Computed values

amorphous InGaZnO4 (cooled at 270 K/ps), O atom (bonded to 1 In and 3 Zn; to 4 Zn without the defect; 2.80 Å from the defect) at interstitial H (charge -1; as a hydroxyl; nearest metals Ga at 2.5 Å, Zn at 2.6 Å, Zn at 2.7 Å, In at 2.7 Å and Zn at 2.8 Å) by r²SCAN (remark: not checked against measurements; a learned potential made the glass; it may ionize in a larger cell; metals trap two of the electrons, and in HSE06 such forms are almost never as stable as charge +1; includes a lasting rearrangement of the glass; without the cell's charged background, about 0.2 eV higher per unit of positive charge; with the core hole its sign may differ) → initial-state contribution to the O 1s binding energy shift from the average over O atoms in the defect-free film -0.39 eV, O 1s BE shift (initial state only, same atom, defective minus pristine) -0.84 eV